DFT results

When the (11-20) face of In5P3As2 in R3m, No. 160 (thickness t = 4.2 Å) is calculated with PET-OMat-S (machine-learned potential), the E_surf is 0.42 J/m².

When wurtzite ZnS is calculated with HSE06@PBE, the computed E_gap is 3.48 eV. When ZnS (P63mc) is measured, the band gap is 3.91 eV (2H, 2 K, gap at Gamma).

We ran HSE06 hybrid DFT on a two-dimensional crystal of Bi3SbTe6 in Cm, No. 8 (1-layer-thick film) and found that its computed E_gap is 1.35 eV.

When a two-dimensional crystal of Sn2MgO3 (tin magnesium oxide) in Cmme, No. 67 (1-layer-thick film) is calculated with DFT-LDA, the ionization potential (IP) is 4.78 eV.

We ran r2SCAN meta-GGA on neutral Ta_Nb (site 1 of 3) in TaNb3N4 (tantalum niobium nitride) in Pmm2, No. 25 (32 atoms per supercell, pure elements as reference) (remark: doubtful: it includes the strain energy of another functional's geometry) and found that its defect formation energy is 0.05 eV.

When ScBAs2 in Cm, No. 8 is calculated with GGA-PBEsol, the average DOS within approximately ±0.4 eV of the Fermi level is 0.260 states/eV per atom.

When the (11-20) face of TlAuP2 (thallium gold phosphide) in R3m, No. 160 (thickness t = 8.1 Å) is calculated with r2SCAN meta-GGA, the work function φ is 5.28 eV.

We ran r2SCAN0 on neutral V_O (next to 2 Fe and 1 Sb) in FeSbO4 in Cmmm, No. 65 (24-atom supercell) and found that its computed widest gap in the density of states around E_F is 3.824 eV, its computed electronic gap between occupied and empty levels is 3.824 eV, its total spin magnetic moment of the cell is 0.000 μ_B and its maximum site-projected spin moment is 4.325 μ_B.

When the (110) face of AlN (aluminum nitride) in F-43m, No. 216 (thickness t = 6.2 Å) is calculated with HSE06 hybrid DFT, the CBM depth below vacuum is 2.94 eV. When AlN (phase not stated) is measured, the electron affinity is 1.9 eV (clean surface, approximate).

When neutral S_i in CoSbS in P213, No. 198 (24 atoms per supercell, pure elements as reference) is calculated with SevenNet-0 (machine-learned potential), the defect formation energy is 1.12 eV.

When Sb substituting for Zn in HgZnS2 in R3m (1 in 7) is calculated with r2SCAN meta-GGA, the substitution energy is 3.00 eV.

We ran r2SCAN+rVV10 on neutral V_Si (site 2 of 2) in HfZrSi2O8 in I-4m2, No. 119 (36-atom supercell) and found that its computed widest gap in the density of states around E_F is 3.721 eV and its computed electronic gap between occupied and empty levels is 0.073 eV.